With SCAN+rVV10, we obtain for HfTiN2O in No. 107 a calculated energy gap of 1.4 eV.

Calculations on HfAlS in No. 129 (keeping the HfGaS lattice) with HSE06 hybrid DFT yield a calculated energy gap of 0.0 eV.

With r2SCAN+SOC, we obtain for Zr3PdAu5Al3 in No. 44 a calculated energy gap of 0.0 eV.

Calculations on LaCuAuGe2 in No. 119 with r2SCAN meta-GGA yield a calculated energy gap of 0.0 eV.